compound	symmetry	system	functional	remark	result
monoclinic HfZr₂Ti₃N₆	Cm, No. 8	+1.5% (001) biaxial strain	MACE-MPA-0 (machine-learned potential)	-	E_strain 7.484 meV atom⁻¹; average in-plane stress (tensile positive) 7.169 GPa
Al2TaNbO8	Cm	-3% biaxial strain in the (001) plane	PET-MAD-S 1.6+D3(BJ) (machine-learned potential)	-	E_strain 20.42 meV atom⁻¹; average in-plane stress (tensile positive) -8.932 GPa
rhombohedral In₄Ga₃P₂As₅	R3m, No. 160	+2.4% biaxial strain parallel to (0001), zero out-of-plane strain	MACE-MPA-0 (machine-learned potential)	-	E_strain 11.81 meV atom⁻¹; average in-plane stress (tensile positive) 2.838 GPa
Hf4SSe7	Cm	-1.2% biaxial strain in the (100) plane	PBE+D3(BJ)	-	E_strain 3.756 meV atom⁻¹; average in-plane stress (tensile positive) -1.822 GPa
trigonal W₄Se₇Te	P3m1, No. 156	-2.4% (0001) biaxial strain	PBE+D3(BJ)	-	E_strain 17.35 meV atom⁻¹; average in-plane stress (tensile positive) -5.938 GPa
hcp nickel	-	-0.8% (112̄0) biaxial strain	ADP (force field)	-	E_strain 1.194 meV atom⁻¹; average in-plane stress (tensile positive) -2.170 GPa
Ni2Cu5	R-3m	+2.4% biaxial strain in the (0001) plane	MEAM (force field)	-	E_strain 11.45 meV atom⁻¹; average in-plane stress (tensile positive) 6.151 GPa
orthorhombic SnSi₃Ge₄	Amm2, No. 38	+2.4% biaxial strain parallel to (001), zero out-of-plane strain	PET-OMAD-S (machine-learned potential)	-	E_strain 11.86 meV atom⁻¹; average in-plane stress (tensile positive) 3.275 GPa
InGaAl2Se6	R3	-1.2% biaxial strain in the (0001) plane	PET-OMat-S (machine-learned potential)	-	E_strain 2.770 meV atom⁻¹; average in-plane stress (tensile positive) -1.661 GPa
trigonal Mo₂SSe₂Te	P3m1, No. 156	+1% (0001) biaxial strain	DFT (LDA)	-	E_strain 2.821 meV atom⁻¹; average in-plane stress (tensile positive) 2.214 GPa
monoclinic K₃Na₃Cu₆As₄	Cm, No. 8	-0.75% (001) biaxial strain	PET-OMat-S (machine-learned potential)	-	E_strain 0.210 meV atom⁻¹; average in-plane stress (tensile positive) -0.189 GPa
rhombohedral SnSi₃	R3m, No. 160	uniaxial [0001] strain of -1.5%	DFT-PBE	-	E_strain 2.382 meV atom⁻¹; uniaxial stress (tension positive) -2.108 GPa
Mo2S3Se	Imm2	+3% biaxial strain in the (001) plane	PET-OMat-S+D3(BJ) (machine-learned potential)	-	E_strain 11.99 meV atom⁻¹; average in-plane stress (tensile positive) 3.274 GPa
Pb2HfTiO6	P4mm	-1% uniaxial strain along [001]	MACE-MPA-0+D3(BJ) (machine-learned potential)	-	E_strain 0.453 meV atom⁻¹; uniaxial stress (tension positive) -1.116 GPa
tetragonal AgAu₂N	P4/mmm, No. 123	-1% (001) biaxial strain	PET-OMat-S (machine-learned potential)	-	E_strain 2.916 meV atom⁻¹; average in-plane stress (tensile positive) -2.362 GPa
monoclinic InGa₂AlO₆	Cm, No. 8	uniaxial [001] strain of -1%	MACE-MPA-0 (machine-learned potential)	-	E_strain 0.747 meV atom⁻¹; uniaxial stress (tension positive) -2.109 GPa
trigonal CdZnO₂	P3m1, No. 156	+4.5% biaxial strain parallel to (0001), zero out-of-plane strain	SevenNet-0+D3(BJ) (machine-learned potential)	-	E_strain 38.41 meV atom⁻¹; average in-plane stress (tensile positive) 8.709 GPa
trigonal ScIn₃Al₂N₆	P3m1, No. 156	+4.5% uniaxial deformation along [0001], cell otherwise fixed	PET-OMAD-S (machine-learned potential)	-	E_strain 22.09 meV atom⁻¹; uniaxial stress (tension positive) 11.32 GPa
high cristobalite (silica)	-	+2.4% uniaxial deformation along [001], cell otherwise fixed	non-SCC DFTB (tight binding)	-	E_strain 5.798 meV atom⁻¹; uniaxial stress (tension positive) 4.749 GPa
PbSnSeTe	R3m	-3.6% biaxial strain in the (0001) plane, other dimensions held	DFT-PBEsol	-	E_strain 29.25 meV atom⁻¹; average in-plane stress (tensile positive) -4.715 GPa
monoclinic InAlO₃	Cm, No. 8	+1% (010) biaxial strain	DFT-PBE	-	E_strain 1.773 meV atom⁻¹; average in-plane stress (tensile positive) 2.719 GPa
monoclinic Si₃Ge₃N₈	Pm, No. 6	-0.75% (001) biaxial strain	PBEsol+D3(BJ)	doubtful: it includes the strain energy of another functional's geometry	E_strain 1.895 meV atom⁻¹
monoclinic Au₂CuSn₃	Cm, No. 8	-3% biaxial strain parallel to (010), zero out-of-plane strain	DFT-PBEsol	-	E_strain 27.04 meV atom⁻¹; average in-plane stress (tensile positive) -7.320 GPa
Al4SbPAs2	Pm	-3% biaxial strain in the (001) plane	DFT (r2SCAN)	-	E_strain 23.01 meV atom⁻¹; average in-plane stress (tensile positive) -5.372 GPa
rhombohedral Cd₅S₄Te	R3m, No. 160	uniaxial [0001] strain of +1.5%	Stillinger-Weber (force field)	-	E_strain 1.756 meV atom⁻¹; uniaxial stress (tension positive) 1.421 GPa
tetragonal germanium dioxide	-	+1% (001) biaxial strain	DFT (r2SCAN)	-	E_strain 2.141 meV atom⁻¹; average in-plane stress (tensile positive) 4.065 GPa
tetragonal BaSrHfSnO₆	P4₂/mmc, No. 131	-1.5% (001) biaxial strain	PET-MAD-S 1.6 (machine-learned potential)	-	E_strain 7.779 meV atom⁻¹; average in-plane stress (tensile positive) -6.058 GPa
NaNbO3	R3m	+2.4% biaxial strain in the (0001) plane, other dimensions held	DFT (r2SCAN)	-	E_strain 14.27 meV atom⁻¹; average in-plane stress (tensile positive) 7.476 GPa
SnGeSi2O8	Pm	+2% biaxial strain in the (010) plane, other dimensions held	DFT (LDA)	-	E_strain 11.50 meV atom⁻¹; average in-plane stress (tensile positive) 9.665 GPa
rhombohedral Ga₄PAs₃	R3m, No. 160	uniaxial [0001] strain of -3%	DFT-PBE	-	E_strain 8.696 meV atom⁻¹; uniaxial stress (tension positive) -3.938 GPa
β-Sn-type indium antimonide	-	+1.6% (001) biaxial strain	DFT-PBEsol	doubtful	E_strain 5.361 meV atom⁻¹
In2SeS	P-6m2	-1.6% biaxial strain in the (0001) plane	SevenNet-l3i5+D3(BJ) (machine-learned potential)	-	E_strain 4.282 meV atom⁻¹; average in-plane stress (tensile positive) -1.549 GPa